DFT results

bare W(110), reaction HfCp(NMe2)3 → C11H22HfN3* + H* (by C-H scission; HfCp(NMe2)3 = (cyclopentadienyl)tris(dimethylamido)hafnium) at a full inhibitor layer of aniline (bound by aniline → C6H6N* + ½ H2; 2.0 per nm²), 1.48 nm² cell / r²SCAN+rVV10 / C–H distance between the reacting atoms in the transition state: 1.43 angstrom / H–W distance between the reacting atoms in the transition state: 1.85 angstrom / C–W distance between the reacting atoms in the transition state: 2.33 angstrom
Ru(0001) (clean surface), reaction Hf(NEtMe)4 → C12H31HfN4* + H* (by C-H scission; Hf(NEtMe)4 = tetrakis(ethylmethylamido)hafnium) at a full inhibitor layer of ethanol (bound by EtOH → C2H5O* + ½ H2; 5.7 per nm²), less one molecule per cell,, surface cell area 1.57 nm² / r²SCAN+rVV10 / C–H distance between the reacting atoms in the transition state: 1.59 angstrom / H–Ru distance between the reacting atoms in the transition state: 1.68 angstrom / C–Ru distance between the reacting atoms in the transition state: 2.27 angstrom